DFT results

[DFT (LDA)] tetragonal tin monoxide: lowest optical phonon at the zone centre (negative if imaginary) = 115.7 cm⁻¹
[PET-OMAD-S (machine-learned potential)] Li2TiWO6 (R3): lowest optical phonon at the zone centre (negative if imaginary) = 158.1 cm⁻¹
[PBE+D3(BJ)] WMoS4 (P-6m2), (0001) in-plane biaxial strain of +1%: lowest optical phonon at the zone centre (negative if imaginary) = 33.56 cm⁻¹, mean electronic relative permittivity = 12.30, long-wavelength refractive index (mean over directions) = 3.507
[MEAM (force field)] hcp copper (P63/mmc), (0001) in-plane biaxial strain of -1.6%: lowest optical phonon at the zone centre (negative if imaginary) = 104.3 cm⁻¹
[PET-OMat-S (machine-learned potential)] NiAs-type molybdenum mononitride, at 2.5 gigapascals: lowest optical phonon at the zone centre (negative if imaginary) = 157.9 cm⁻¹
[DFT-PBEsol] Mg3SSe2 (I-4m2): lowest optical phonon at the zone centre (negative if imaginary) = 67.56 cm⁻¹, mean electronic relative permittivity = 4.542, long-wavelength refractive index (mean over directions) = 2.131, birefringence (extraordinary less ordinary index) = 0.001
[PET-OMat-S (machine-learned potential)] GaAlN2 (R3m): lowest optical phonon at the zone centre (negative if imaginary) = 179.1 cm⁻¹
[SevenNet-0 (machine-learned potential)] AgP2 (P21/c): lowest optical phonon at the zone centre (negative if imaginary) = 45.50 cm⁻¹
[PET-OMAD-S (machine-learned potential)] AgCu5Al2 (R-3m): lowest optical phonon at the zone centre (negative if imaginary) = 65.11 cm⁻¹
[DFT-PBE] InGaAsBi (Pmm2): lowest optical phonon at the zone centre (negative if imaginary) = 30.88 cm⁻¹
[DFT-PBE] GeSi3 (P3m1): lowest optical phonon at the zone centre (negative if imaginary) = 86.05 cm⁻¹
[DFT (LDA)] AlNbO4 (aluminum niobate) (Cmmm), under uniaxial strain of +3% in the [001] direction, other dimensions fixed: lowest optical phonon at the zone centre (negative if imaginary) = -104.3 cm⁻¹, mean electronic relative permittivity = 5.171, long-wavelength refractive index (mean over directions) = 2.274
[PET-OMat-S (machine-learned potential)] NaZn2 (Fd-3m), at 2.5 gigapascals: lowest optical phonon at the zone centre (negative if imaginary) = 102.7 cm⁻¹
[PET-OMat-S+D3(BJ) (machine-learned potential)] YAlN2 (P3m1): lowest optical phonon at the zone centre (negative if imaginary) = 160.6 cm⁻¹
[PET-OMAD-S (machine-learned potential)] Na2Ca3Te4 (P-43m): lowest optical phonon at the zone centre (negative if imaginary) = 37.63 cm⁻¹
[PET-OMAD-S (machine-learned potential)] In3Al2As4Sb (Cm): lowest optical phonon at the zone centre (negative if imaginary) = 44.69 cm⁻¹
[SevenNet-0 (machine-learned potential)] Nd2MnO4 (I4/mmm) (remark: doubtful: it relaxed to a cell whose proportions differ from the given one's by over 8%): lowest optical phonon at the zone centre (negative if imaginary) = 90.63 cm⁻¹
[PET-OMat-S (machine-learned potential)] Si8C5Ge3 (Cm): lowest optical phonon at the zone centre (negative if imaginary) = 82.05 cm⁻¹
[PET-MAD-S 1.6 (machine-learned potential)] Pb5SSe2Te2 (Imm2): lowest optical phonon at the zone centre (negative if imaginary) = -77.49 cm⁻¹
[PET-OMat-S (machine-learned potential)] RhNi4 (R-3m): lowest optical phonon at the zone centre (negative if imaginary) = 82.20 cm⁻¹
[DFT-r2SCAN] FeAs2 (iron diarsenide) (Pnnm): lowest optical phonon at the zone centre (negative if imaginary) = 134.8 cm⁻¹
[DFT (LDA)] Cr3AlN (Pm-3m): lowest optical phonon at the zone centre (negative if imaginary) = 147.6 cm⁻¹
[CHGNet 0.3.0 (machine-learned potential)] KFeZr2O6 (P4/mmm): lowest optical phonon at the zone centre (negative if imaginary) = -388.7 cm⁻¹
[DFT-PBE] NiAs-type PtSb (P63/mmc), (11-20) in-plane biaxial strain of -1%: lowest optical phonon at the zone centre (negative if imaginary) = 45.50 cm⁻¹